1. polar o-Hf₀.₅Zr₀.₅O₂ with 6.25% of the cations replaced by Sc and 1.56% of the O sites left vacant as compensation, (001) film at +1% biaxial strain, one quasi-random Hf15Zr15Sc2O63 cell, uniform polarization reversal with oxygen crossing the cation planes, through Pbcm: HSE06 on r2SCAN+rVV10 geometries (remark: not checked against measurements) switching barrier 183.7 meV per formula unit
2. zirconium(III) nitride (space group Fm3̄m), copper diffusion by exchange with a vacancy, on N's site, paired with a vacancy of N: r²SCAN (remark: not checked against measurements) solute-vacancy binding energy (positive if they attract) 0.11 eV
3. initially bare Ge(100), with buckled dimers (p(2×2)), after adsorbing 1.6 HF per nm², 1.28 nm² cell: r2SCAN+rVV10 number of broken back bonds in the cell 0.0
4. hydrogenated amorphous silicon carbonitride (SiCN:H) with 21% H (modelled as Si46N32C26H28), reaction Si-N + H2O → Si-OH + H-N of one molecule with one Si-N bond, at one 1.84 Å bond picked for a low transition state, with the attacked Si bonded to 1 N and 3 C, and the leaving N to 3 Si at angles of 84° and 132° to the bond: r2SCAN on r2SCAN+rVV10 geometries (remark: not checked against measurements; the glass is a bond-switching model; this glass's gap and easiest reactions may be those of defects) energy of the molecule beside the bond before it reacts (relative to the free gas and the empty glass) -0.24 eV
5. a-In-Ga-O (cation ratio In:Ga = 3:1), O atom (neighbours Ga at 1.81 Å (which has 4 O), In at 2.06 Å (5 O), In at 2.37 Å (6 O); 2.35 Å from the defect) at interstitial H (charge -1; as H on metal; nearest metals In at 1.8 Å, In at 2.0 Å, Ga at 2.8 Å, In at 3.0 Å and Ga at 3.1 Å): HSE06 ΔSCF on r2SCAN geometries (remark: not checked against measurements; a learned potential made the glass; usually not the lowest form at this charge; without the cell's charged background, about 0.2 eV higher per unit of positive charge) core-level O 1s binding-energy shift (relative to its element's mean in the defect-free film) -0.59 eV
6. Si dangling bond back-bonded to two Si atoms and one O atom near the interface of a Si(001)/SiO₂/Al-doped HfO₂ stack, 0.5 Å into the Si from interface 1, the upper (001) face of Si against SiO2, total charge 0, reaction: Si• + H2 → Si-H + H: r2SCAN+rVV10 + transition-state theory with a kT/h prefactor (remark: one path at one site in one model; the same calculation in HSE06 missed its lab check) log10 of the zero-point-corrected forward rate per second (at 125 °C) 3.3, log10 of the zero-point-corrected forward rate per second (at 400 °C) 7.4
7. forward reaction of the aqueous equilibrium HF + [Al(OH)₃(NH₂)]⁻ ⇌ NH₃ + [AlF(OH)₃]⁻, undissociated molecules at 1 mol/L in pure water, no explicit solvent: DLPNO-CCSD(T)/CBS//B3LYP-D4 plus ωB97M-V/SMD solvation (remark: checked against only a few measurements; the continuum hydrates HF too weakly; continuum solvation is poor at so high a charge) Gibbs energy of reaction at 25 °C -140.2 kJ/mol
8. an N dangling bond (backed by three Ga) near the interface of Al2SiO5 on GaN(0001), 1.2 Å into the GaN from interface 2, the N face, (000-1), of GaN against Al2SiO5: HSE06 (remark: one site in one model; this method failed its lab check on Si and SiC; includes rebonding) vertical level above valence band of GaN (charge +1 to 0) 1.98 eV, relaxation energy after the vertical transition (charge +1 to 0) 1.17 eV, mass-weighted displacement ΔQ between the charge states (+1/0) 7.5 amu^½ Å
9. Fe_Ti at the 180° (100) domain wall in tetragonal BaTiO₃, with a and b clamped to SrTiO3, charge -1, defect at (0.5, 0.5, 0.5) of the non-polar parent's cell, one defect per 65 Å² of wall, wall moving held flat: LDA on r2SCAN+rVV10 geometries (remark: not checked against measurements; may not be converged with the cell's length) barrier for the same area of wall without the defect 0.350 eV
10. methylated amorphous SiO2 (a model of SiOCH), with 2.8 Si-CH3 and 1.4 OH per nm², reaction O-H* + Si2H6 → O-SiH3* + SiH4, 1.45 nm² cell: ωB97M-V//r2SCAN+rVV10 (remark: r2SCAN+rVV10 missed its lab check on barriers; one patch of a glass that a learned potential made; the slab may have a lower form) activation barrier (from the adsorbed state) 1.95 eV, transition-state energy (relative to the separated reactants) 1.47 eV
11. bond scission in adsorbed C₂H₆ to give 2 CH₃* on Cu(111): rev-vdW-DF2 (remark: not checked against measurements) reaction energy (each species adsorbed separately) 1.14 eV
12. BN (space group F-43m), vacancy of B next to a vacancy of N, charge +1, spin 1/2, about Cs symmetry, nucleus: N with 3 B at 1.47 to 1.50 Å, 2.74 Å from the atom with the most spin, mean of 2 alike: PBEsol on HSE06 geometries isotropic ¹⁴N hyperfine coupling a 12.4 MHz, axial ¹⁴N hyperfine coupling b (A∥ = a + 2b) 6.70 MHz, quadrupole coupling eQVzz/h of ¹⁴N -1.68 MHz, net spin on the atom (in its Voronoi cell) 0.131 electrons